When the gas-phase dissociative ionization e⁻ + SnMeI → SnI + CH3⁺ + 2 e⁻ is calculated with ωB97M-V//ωB97X-D3(BJ) (remark: not checked against measurements), the thermochemical threshold at 0 K is 12.04 eV.

We ran vdW-DF2 on BCl$_{3}$/Co(0001), clean surface (coverage 1.19 per nm², intact) (remark: the same calculation in r2SCAN+rVV10 missed its lab check; at best metastable, as a reacted form is lower in r2SCAN+rVV10) and found that its energy of adsorption, negative when adsorption is favorable is -0.24 eV.